{"compound": "Bi3Te2S", "space_group": "P-3m1", "system": "Zn substituting for Bi (next to 3 S), 1 in 18", "method": "rVV10", "remark": "doubtful", "substitution energy [eV]": 0.16}
{"compound": "Ta3B4", "space_group": "Immm", "system": "Ca substituting for Ta (7-fold site), 1 in 15", "method": "BEEF-vdW", "remark": "doubtful: it includes the strain energy of another functional's geometry", "substitution energy [eV]": 2.64}
{"compound": "B2 CoTi", "system": "Li_Ti, substitution level 1/16", "method": "r²SCAN+rVV10", "substitution energy [eV]": 1.31}
{"compound": "In₅P₃S₃", "space_group": "Pm", "system": "Zn_In (next to 1 P and 3 S), substitution level 1/15", "method": "PET-OMat-S (machine-learned potential)", "substitution energy [eV]": 0.51}
{"compound": "Ga₂Pt₂Ba", "space_group": "I4/mmm", "system": "K_Ba, substitution level 1/5", "method": "SG4", "remark": "doubtful: it includes the strain energy of another functional's geometry", "substitution energy [eV]": 1.87}
{"compound": "NbRb₂SeCl₅", "space_group": "I4mm", "system": "W_Nb, substitution level 1/4", "method": "MACE-MPA-0 (machine-learned potential)", "substitution energy [eV]": 2.20}
{"compound": "Y5Ge3", "space_group": "P63/mcm", "system": "Ca substituting for Y (8-fold site), 1 in 20", "method": "HSE06", "substitution energy [eV]": 0.45}
{"compound": "Ir₄Zr₃", "space_group": "R3̄", "system": "Pt_Ir (14-fold site), substitution level 1/16", "method": "r²SCAN+rVV10", "remark": "doubtful: it includes the strain energy of another functional's geometry", "substitution energy [eV]": -0.63}